Calculated properties

compound; space group; functional; size of the Ga NMR quadrupolar coupling CQ [MHz]; highest Ga NQR frequency [MHz]; germanium electric field gradient (Vzz) [×10²¹ V/m²]; Ge quadrupolar asymmetry parameter ηQ; size of the Ge NMR quadrupolar coupling CQ [MHz]; highest Ge NQR frequency [MHz]
Na4Ga3Ge3O12I; P-43n; r2SCAN; 0.415; 0.207; 0.82; 0.00; 3.87; 0.644